Calculated properties

MoAs (molybdenum monoarsenide) [I4₁md] / r2SCAN+rVV10 / formation energy -0.26 eV per atom
NbCoP₂ [P6₃/mmc] / r²SCAN / formation energy -0.78 eV per atom
HoOBr [P4/nmm] / r2SCAN+D4 / formation energy -3.30 eV per atom
ScMo2 [Fd-3m] / r²SCAN / formation energy 0.02 eV per atom